DFT results

MeSO3H adsorbed on Ru(0001), with a full layer of H in fcc hollows, undissociated, 0.99 molecules/nm² by r2SCAN+rVV10 (remark: not checked against measurements) => E_slab+ads − E_slab − E_ads,free -0.45 eV
AlHMe2 adsorbed on hydroxylated monoclinic ZrO2(-111), with 4.5 bridging OH per nm², undissociated, 0.75 molecules/nm² by rev-vdW-DF2//r2SCAN+rVV10 (remark: not checked against measurements; counts from the monomer, though the vapour can be largely dimers; a bond of the surface opens) => E_slab+ads − E_slab − E_ads,free -2.28 eV
BuNH2 adsorbed on β-Si3N4(0001) with 6.0 F and 6.0 NH per nm², undissociated, 0.67 molecules/nm² by rev-vdW-DF2//r2SCAN+rVV10 (remark: not checked against measurements) => E_slab+ads − E_slab − E_ads,free -0.55 eV
AsH₃ on a clean silicon (100) surface, p(2×2) reconstruction with asymmetric (buckled) dimers, undissociated, 0.85 molecules/nm² by rev-vdW-DF2//r2SCAN+rVV10 (remark: the same calculation in r2SCAN+rVV10 missed its lab check; at best metastable, as a reacted form is lower in r2SCAN+rVV10) => E_slab+ads − E_slab − E_ads,free -0.85 eV
Pt(MeCp)Me3 adsorbed on fluorinated monoclinic HfO2(001), with 7.6 bridging F per nm², undissociated, 0.95 molecules/nm² by RPBE-D3//r2SCAN+rVV10 (remark: not checked against measurements; one of several forms of this termination; the surface is metastable, as it has a lower form) => E_slab+ads − E_slab − E_ads,free -0.79 eV
HCOOH adsorbed on Rh(111) by optB88-vdW//rev-vdW-DF2 (remark: the same calculation in rev-vdW-DF2 missed its lab check; some starts fell apart, so it may be short-lived) => chemisorption or physisorption energy (negative if bound) -0.77 eV, formation energy relative to H₂O(g), CH₄(g) and H₂(g) 1.13 eV
MoCl5 adsorbed on Mo(321) by RPBE//rev-vdW-DF2 (remark: the same calculation in rev-vdW-DF2 missed its lab check; some starts fell apart, so it may be short-lived) => chemisorption or physisorption energy (negative if bound) -4.84 eV, formation energy relative to Mo(s), HCl(g) and H₂(g) -5.33 eV
atomic N adsorbed on θ-TaN(0001), with a full layer of NH in the places of the next N, coverage 1.12 per nm² by RPA@PBEsol//r2SCAN+rVV10 (remark: not checked against measurements; an idealized termination; a bond of the surface opens) => E_slab+ads − E_slab − E_ads,free -3.14 eV
EtSH adsorbed on α-cristobalite SiO2(101) with 4.9 Si-CH3 per nm², undissociated, 0.61 molecules/nm² by r2SCAN+rVV10 (remark: not checked against measurements) => E_slab+ads − E_slab − E_ads,free -0.33 eV
AlMe3 adsorbed on fluorinated bixbyite Y2O3(111), with 9.3 F per nm², undissociated, 0.52 molecules/nm² by HSE06-D3//r2SCAN+rVV10 (remark: not checked against measurements; one of several forms of this termination; counts from the monomer, though the vapour can be largely dimers) => E_slab+ads − E_slab − E_ads,free -2.30 eV
SiH3(NMe2) adsorbed on bare rutile TiO2(110), undissociated, 0.87 molecules/nm² by r2SCAN+rVV10 (remark: not checked against measurements; depends on the slab's thickness; at best metastable, as a reacted form is lower in r2SCAN+rVV10) => E_slab+ads − E_slab − E_ads,free -1.21 eV
TiCl₄ adsorbed on H-terminated 4H-SiC(000-1), with one H on each top C atom, undissociated, 1.02 molecules/nm² by r2SCAN+rVV10 (remark: not checked against measurements; the gap nearly closes, so it's sensitive to the cell and method) => E_slab+ads − E_slab − E_ads,free -0.39 eV
HNMe2 adsorbed on amorphous Si2N2O with 1.7 NH2, 3.4 OH and 3.4 NH per nm², coverage 0.85 per nm², intact by ωB97M-V//r2SCAN+rVV10 (remark: not checked against measurements; one small patch, and a learned potential made the glass; the surface is metastable, as it has a lower form) => E_slab+ads − E_slab − E_ads,free -0.69 eV
H₂O on GaN(10-10) with OH on all top Ga sites and H on all top N sites, one per site, undissociated, 1.01 molecules/nm² by HSE06-D3//r2SCAN+rVV10 (remark: not checked against measurements) => E_slab+ads − E_slab − E_ads,free -0.62 eV
CH₃CHCH₂ on Al/Ni-terminated NiAl(110) by optB88-vdW//rev-vdW-DF2 (remark: the same calculation in rev-vdW-DF2 missed its lab check) => chemisorption or physisorption energy (negative if bound) -0.38 eV, ΔE_form (ref. CH₄(g) and H₂(g)) 2.42 eV
CH₄/fluorinated α-Al₂O₃(0001) (15.3 bridging F nm⁻²), undissociated, 0.73 molecules/nm² by r2SCAN+rVV10 (remark: not checked against measurements) => E_slab+ads − E_slab − E_ads,free -0.11 eV